First-principles data

compound  space group  system  lab value  theory  remark  theoretical band gap [eV]
Al$_{4}$InGa$_{3}$N$_{8}$  Cm, #8  -  -  DFT-PBEsol  doubtful: it relaxed to a cell whose proportions differ from the given one's by over 8%  1.84
Ca$_{3}$SeC$_{3}$  P$\bar{6}$m2, #187  (11$\bar{2}$0) facet, 6.1 Å film  -  DFT-r2SCAN  -  0.53
InGaP$_{2}$  Cm, #8  -  Ga0.5In0.5P (alloy, F-43m): band gap = 1.85 eV (direct)  evGW@r²SCAN  -  1.84
Mg$_{4}$IrCu  P4/mmm, #123  -  -  HSE03  -  0.00
LuPd$_{3}$Au  Cm, #8  -  -  HISS  -  0.00
TlCO2H  Pnna  -  -  DFT-HSE06  -  4.66
MgTiZn$_{2}$  -  (110) surface slab, about 9 Å thick, with Al for the outermost Mg  -  DFT-HSE06  -  0.00
Ti$_{2}$Pd$_{2}$GaSb  I$\bar{4}$2d, #122  -  -  DFT-PBEsol  -  0.58
Na$_{3}$AgAu$_{2}$C$_{6}$  C2/m, #12  -  -  MS-PBEl  -  1.52
Ti$_{4}$CN$_{2}$  P1, #1  -  -  DFT-HSE06  -  0.00
TiMoAl$_{2}$  Imm2, #44  (010) facet, 12.6 Å film  -  HSEsol  -  0.00
Ba2TiSe4  I4/mmm  (100) surface, 7.4 Å film  -  DFT-r2SCAN  doubtful: the gap is so narrow that the bands may be crossed or inverted  0.11